Simulation summary

PBEsol gives the point defect S_N in tetragonal Mn7PdN2 (P4/mmm, tetragonal) (1 in every 8 substituted) (remark: doubtful) a mean density of states in a window of roughly ±0.4 eV centred on EF of 0.935 states/eV per atom, a spin polarisation of the electronic states near the Fermi level of -19.22 %, a total spin moment ms of the cell of 25.81 Bohr magnetons and a highest spin moment of any atom of 2.977 Bohr magnetons.

r2SCAN gives the point defect N_C (site 1 of 3) in rhombohedral Ti4MoC5 (R-3m, rhombohedral) (1 in every 20 substituted) a mean density of states in a window of roughly ±0.4 eV centred on EF of 0.268 states/eV per atom.

HSE06 gives orthorhombic NbRuCoAg (Pmmm, orthorhombic) a mean density of states in a window of roughly ±0.4 eV centred on EF of 0.400 states/eV per atom, a spin polarisation of the electronic states near the Fermi level of 15.30 % and a highest spin moment of any atom of 1.919 Bohr magnetons.

PBEsol predicts that rhombohedral MnFe5Ni (R3m, rhombohedral) (remark: doubtful) has a mean density of states in a window of roughly ±0.4 eV centred on EF of 1.486 states/eV per atom, a spin polarisation of the electronic states near the Fermi level of 0.99 % and a highest spin moment of any atom of 1.564 Bohr magnetons.

N12-SX predicts that tetragonal CaCoSi (P4/nmm, tetragonal) has a mean density of states in a window of roughly ±0.4 eV centred on EF of 0.360 states/eV per atom.

PBEsol gives MnFePdNi (Cm) a mean density of states in a window of roughly ±0.4 eV centred on EF of 1.380 states/eV per atom and a highest spin moment of any atom of 2.116 Bohr magnetons.

PBEsol predicts that the point defect Al_Ti in anti-CdI2-type dititanium oxide (1 in every 18 substituted) has a mean density of states in a window of roughly ±0.4 eV centred on EF of 0.421 states/eV per atom.

r2SCAN predicts that the neutral point defect P_Rh in tetragonal SrRh2P2 (I4/mmm, tetragonal) (25 atoms per supercell) has a mean density of states in a window of roughly ±0.4 eV centred on EF of 0.453 states/eV per atom.